1. Mg2ZnAs2 [Ibca, orthorhombic], (011) slab: r2SCAN+rVV10 E_surf 0.78 J/m²
2. TaV3C [Pnma, orthorhombic], (100) slab: r²SCAN E_surf 3.00 J/m²
3. Nb3MoO8 [Cm, monoclinic], (010) slab: r2SCAN+U+rVV10 (remark: may be polar) E_surf 0.96 J/m²
4. L12 ZrIr3 [Pm-3m, cubic], (211) slab: r²SCAN E_surf 2.95 J/m²
5. Nd3Dy [P63/mmc, hexagonal], (10-10) slab: r2SCAN+rVV10 E_surf 1.02 J/m²
6. Sc2ZrCo [Pnma, orthorhombic], (031) slab, NM calculation: GGA-PBEsol E_surf 1.58 J/m²
7. CsK2 [P63/mmc, hexagonal], (10-13) slab: r2SCAN+rVV10 E_surf 0.13 J/m²
8. Ca2In3Sn3 [Pmmm], (001) surface: r²SCAN E_surf 0.64 J/m²
9. Sr2SnS4 [Ama2, orthorhombic], (100) slab: r²SCAN E_surf 0.46 J/m²
10. Fe3Al2Si4 [Cmcm], (043) surface, no spin: r²SCAN E_surf 2.11 J/m²
11. Zr7Pt10 [Cmce], (110) surface: r²SCAN E_surf 1.90 J/m²
12. Sc3Ni2Ir [P4/mmm, tetragonal], (103) slab, NM calculation: r2SCAN+rVV10 E_surf 1.80 J/m²
13. Li3AlH6 [R-3], (11-20) surface: r²SCAN E_surf 0.45 J/m²
14. IrZn4 [I4/m], (211) surface: GGA-PBEsol E_surf 1.35 J/m²
15. Ba5Bi2O2 [Pnma, orthorhombic], (011) slab: r²SCAN E_surf 0.50 J/m²
16. Ca2Pt4GaGe3 [P-4m2, tetragonal], (112) slab: r²SCAN E_surf 0.93 J/m²